| Formula | Symmetry | System | measured | Functional | Remark | Result |
|---|---|---|---|---|---|---|
| Na₄SeS | P4/mmm, No. 123 | 1/1 SL | - | DFT-HSE06 | - | theoretical bandgap energy 3.24 eV |
| NaF₂ | C2/m, No. 12 | - | - | DFT-PBEsol | without LO-TO splitting | ω_max(Γ) 539 cm^-1 |
| ZnTiN2 | I-42d | +3.38% shear strain between [001] and [100] | - | DFT-PBEsol | - | theoretical min. direct gap 2.495 eV |
| FrCsRb2Pt2H4 | Amm2 | - | - | DFT-HSE06 | - | ΔHf -0.33 eV atom⁻¹ |
| CsLiSO₄ (lithium cesium sulfate) | F-43m, No. 216 | - | - | B1WC | - | theoretical bandgap energy 7.04 eV |
| Sc₂GeSb₂Te₇ | P-3m1, No. 164 | - | - | rVV10 | - | cell volume per atom 32.0 Å³ per atom |
| Sn₂TaNbO₇ | Cm, No. 8 | +1% uniaxial deformation along [001] | - | PET-MAD-S 1.6 (machine-learned potential) | - | cell volume per atom 14.2 Å³ per atom |
| Ti3Zn2Si | P4/mmm | - | - | DFT-HSE06 | without LO-TO splitting | ω_max(Γ) 372 cm^-1 |
| HfSiO4 | I41/amd | -3% uniaxial strain along [110] | unstrained HfSiO4 (amorphous): band gap 6.0 eV | RS-DDH+SOC | - | theoretical bandgap energy 8.12 eV |
| Nb₅VAl₂ | I4/mmm, No. 139 | - | - | TM | - | cell volume per atom 16.7 Å³ per atom |
| B₃GaAlSb₅ | R3m, No. 160 | - | - | MS0 | doubtful: it includes the strain energy of another functional's geometry | ΔHf 0.31 eV atom⁻¹ |
| rhombohedral LaGaO3 | R-3c | +1.2% biaxial strain in the (0001) plane | unstrained LaGaO3 (high-temperature, LaAlO3 type, R-3c): a = 5.579, c = 13.54 Å (high-temperature phase, hexagonal axes); unstrained LaGaO3 (perovskite, Pnma): density 7.208 g/cm³ (from unit-cell volume) | DFT-r2SCAN | - | unit-cell edge length a 5.597 Å; c 13.25 Å; ρ_calc 7.111 g cm⁻³; mean nearest-neighbour (NN) spacing 2.080 Å; smallest first-neighbour distance of lanthanum 2.440 Å; longest La–neighbour distance in the first coordination sphere 2.440 Å |